Simulation summary

When a sheet of HMnCl3 in P-1 (1 layer) is calculated with HISS (remark: not the ground state), the computed VBM–CBM gap is 5.6 eV.
When the Sr$_2$ZnPAs (100) surface in P2$_1$/m (thickness t = 21.1 Å) is calculated with HSE06, the computed VBM–CBM gap is 1.1 eV.